ωB97M-V/SMD//B3LYP-D4 with 12 explicit outer waters gives aqueous-phase [FeCl2(H2O)4] (octahedral, S = 2) a total IAO charge of the explicit outer hydration shell of 0.12 e.